{"compound": "lanthanum lutetium tungsten oxide LaLu3W6O24", "space_group": "P1, No. 1", "method": "DFT-LDA", "remark": "doubtful: it includes the strain energy of another functional's geometry", "mixing energy relative to La2W3O12 and Lu2W3O12 in the C2/c structure [meV/atom]": 7.336}